Computed values

| Compound | Symmetry | Method | Mean atomic volume [Å³ per atom] |
|---|---|---|---|
| Sr3Ti2HfO9 | P4/mmm | PBE | 12.9 |
| In2GaBP4 | Pm | SevenNet-0 (machine-learned potential) | 20.4 |
| Sr3Zr2RuO9 | P4/mmm | PBEsol | 13.4 |
| GeZr2TiO8 | P-4m2 | MACE-MPA-0 (machine-learned potential) | 11.1 |